Calculated properties

1. MgLa6In (Cm): DFT-PBE mean density of states in a window of roughly ±0.4 eV centred on E_F 1.356 states/eV per atom
2. W2Mo3Si3 (C2/c), aluminum replacing silicon (AlSi) (next to 4 Mo, 2 Si and 4 W), 1 of 12 replaced: DFT-r2SCAN mean density of states in a window of roughly ±0.4 eV centred on E_F 0.541 states/eV per atom
3. HfTiC (Cmmm): DFT-PBEsol mean density of states in a window of roughly ±0.4 eV centred on E_F 0.604 states/eV per atom
4. CoNiAl2 (P4/mmm), platinum replacing cobalt (PtCo), with 12.5% platinum: DFT-PBEsol mean density of states in a window of roughly ±0.4 eV centred on E_F 0.545 states/eV per atom